{"formula": "Na2BiIO6", "sg": "No. 225", "xc": "TASK", "effective mass of electrons [mₑ]": 0.30}
{"formula": "BeHgZn2S4", "sg": "No. 121", "xc": "r2SCAN+D3(BJ)", "effective mass of electrons [mₑ]": 0.24}
{"formula": "SrYAuS3", "sg": "No. 63", "xc": "DFT-PBEsol", "remark": "doubtful", "effective mass of electrons [mₑ]": 0.27}
{"formula": "Mg5CdHfO8", "sg": "No. 71", "xc": "r2SCAN+D3(BJ)", "effective mass of electrons [mₑ]": 0.35}
{"formula": "Ca2CdBr6", "sg": "C2/m", "xc": "rVV10", "effective mass of electrons [mₑ]": 0.36}
{"formula": "Li4HgN2", "sg": "No. 166", "xc": "DFT-PBEsol", "effective mass of electrons [mₑ]": 0.49}
{"formula": "Na2SrPbI6", "sg": "No. 146", "xc": "MVS", "effective mass of electrons [mₑ]": 1.41}
{"formula": "MgAs2O6", "sg": "P-31m", "xc": "DFT-PBEsol", "effective mass of electrons [mₑ]": 0.36}
{"formula": "Sr2MnPbTe4", "sg": "P2/m", "xc": "optPBE-vdW", "remark": "doubtful", "effective mass of electrons [mₑ]": 0.83}
{"formula": "CsNaIn2Br4", "sg": "No. 10", "xc": "LDA (VWN)", "effective mass of electrons [mₑ]": 0.42}
{"formula": "SrPtO3", "sg": "No. 63", "xc": "DFT (LDA)", "effective mass of electrons [mₑ]": 1.23}
{"formula": "LaInSe3", "sg": "No. 11", "xc": "rev-vdW-DF2", "effective mass of electrons [mₑ]": 0.80}
{"formula": "BaAg2SiSe4", "sg": "I-42m", "xc": "MS-B86bl", "effective mass of electrons [mₑ]": 0.17}
{"formula": "YGa4AlN6", "sg": "No. 156", "xc": "DFT-PBEsol", "effective mass of electrons [mₑ]": 0.21}
{"formula": "KCoSe2", "sg": "No. 160", "xc": "hybrid DFT (HSE06)", "effective mass of electrons [mₑ]": 0.42}
{"formula": "ZnAt2", "sg": "No. 137", "xc": "r2SCAN+D4+SOC", "effective mass of electrons [mₑ]": 0.12}
{"formula": "MgAsO3", "sg": "No. 148", "xc": "DFT (LDA)", "effective mass of electrons [mₑ]": 0.73}
{"formula": "RbLiPdF6", "sg": "No. 149", "xc": "hybrid DFT (HSE06)", "remark": "doubtful", "effective mass of electrons [mₑ]": 6.22}
{"formula": "TiPb2O6", "sg": "P-31m", "xc": "DFT (LDA)", "effective mass of electrons [mₑ]": 0.25}
{"formula": "Na2SiGeH6", "sg": "No. 6", "xc": "DFT-PBEsol", "effective mass of electrons [mₑ]": 0.43}
{"formula": "K2LaYTe4", "sg": "P2/m", "xc": "DFT (LDA)", "remark": "doubtful", "effective mass of electrons [mₑ]": 0.44}
{"formula": "YGe2NbO8", "sg": "I-4m2", "xc": "mBJ", "remark": "doubtful", "effective mass of electrons [mₑ]": 3.81}
{"formula": "KCuS", "sg": "No. 63", "xc": "N12", "effective mass of electrons [mₑ]": 0.20}
{"formula": "BaPbTe2", "sg": "No. 166", "xc": "DFT (r2SCAN)", "effective mass of electrons [mₑ]": 0.24}
{"formula": "Ga2Al2Te5Se", "sg": "Cm", "xc": "HSE06+D3(BJ)", "effective mass of electrons [mₑ]": 0.38}
{"formula": "ordered Ge0.2Si0.8C", "sg": "No. 44", "xc": "GFN1-xTB (tight binding)", "effective mass of electrons [mₑ]": 0.41}
{"formula": "Na2LiRhH6", "sg": "No. 225", "xc": "vdW-DF3-opt1", "effective mass of electrons [mₑ]": 0.70}
{"formula": "Ba2SrPbTe2S2", "sg": "P2/m", "xc": "DFT-PBEsol", "remark": "doubtful", "effective mass of electrons [mₑ]": 0.45}
{"formula": "MgLu2TiO6", "sg": "No. 148", "xc": "DFT-PBEsol", "remark": "doubtful", "effective mass of electrons [mₑ]": 2.13}
{"formula": "CsLiAg2Te2", "sg": "No. 164", "xc": "MS-PBEl", "effective mass of electrons [mₑ]": 0.13}
{"formula": "CsLi2SeCl", "sg": "No. 107", "xc": "DFT (LDA)", "effective mass of electrons [mₑ]": 0.50}
{"formula": "Na2CdSe2", "sg": "No. 156", "xc": "DFT-PBEsol", "effective mass of electrons [mₑ]": 0.09}